Computed values

Within DFT (r2SCAN), Hf4ZrN6 (Cmcm) is found to have a G of 127 GPa and an E-modulus of 325 GPa.
La4SnO8 (C2/m) was studied in r2SCAN+U+rVV10, where its G equals 46 GPa and its E-modulus equals 122 GPa.
Within DFT (r2SCAN), tetragonal Y5Al3C4 (P4/mbm) is found to have a G of 79 GPa and an E-modulus of 190 GPa.
Within DFT (r2SCAN), Ti4TaC5 (I4/m) is found to have a G of 212 GPa and an E-modulus of 507 GPa.
ThCo2Sn2 (P4/nmm) was studied in DFT (r2SCAN), where its G equals 39 GPa and its E-modulus equals 103 GPa.
Within DFT (r2SCAN), monoclinic V15WP64 (C2) is found to have a G of 66 GPa and an E-modulus of 158 GPa.
Within r2SCAN+rVV10, Cd2Si2AsP3 (P-4) is found to have a G of 40 GPa and an E-modulus of 103 GPa.
hexagonal Ba2CuZn (P6_3/mmc) was studied in DFT (r2SCAN), where its G equals 4 GPa and its E-modulus equals 10 GPa.
monoclinic HfTaSe4 (C2/m) was studied in r2SCAN+D4, where its G equals 25 GPa and its E-modulus equals 61 GPa.
rhombohedral Gd2SeBr2 (R-3m) was studied in r2SCAN+D4, where its G equals 12 GPa and its E-modulus equals 30 GPa.
Within DFT (r2SCAN), tetragonal Sr24Hf3WO32 (P4/mmm) is found to have a G of 58 GPa and an E-modulus of 144 GPa.
Within DFT (r2SCAN), cubic GdTl3 (Pm-3m) is found to have a G of 20 GPa and an E-modulus of 54 GPa.
MgScAlO4 (P21/m) was studied in DFT (r2SCAN), where its G equals 78 GPa and its E-modulus equals 202 GPa.
monoclinic IrSbSe4 (C2/m) was studied in r2SCAN+rVV10, where its G equals 26 GPa and its E-modulus equals 65 GPa.
Within DFT (r2SCAN), tetragonal Sc4GeSe3 (I4/mmm) is found to have a G of 56 GPa and an E-modulus of 138 GPa.
YMoO3 (Pnma) was studied in r2SCAN+U+rVV10, where its G equals 73 GPa and its E-modulus equals 194 GPa.
cubic K2Sn2O3 (I2_13) was studied in r2SCAN+rVV10, where its G equals 21 GPa and its E-modulus equals 50 GPa.
Within DFT (r2SCAN), tetragonal ThPd5Al2 (I4/mmm) is found to have a G of 54 GPa and an E-modulus of 146 GPa.
cubic Ca4SiP4 (P-43n) was studied in DFT (r2SCAN), where its G equals 39 GPa and its E-modulus equals 96 GPa.
Within DFT (r2SCAN), tetragonal Nd2CoRuSi2 (P-4m2) is found to have a G of 51 GPa and an E-modulus of 127 GPa.
Within DFT (r2SCAN), orthorhombic TmFeAl (Amm2) is found to have a G of 62 GPa and an E-modulus of 151 GPa.
orthorhombic BaLaTe4 (Pmma) was studied in DFT (r2SCAN), where its G equals 19 GPa and its E-modulus equals 50 GPa.
orthorhombic TcFe3Ga2 (Cmmm) was studied in DFT (r2SCAN), where its G equals 70 GPa and its E-modulus equals 184 GPa.
Within DFT (r2SCAN), cubic Pt7Cd (Fm-3m) is found to have a G of 61 GPa and an E-modulus of 168 GPa.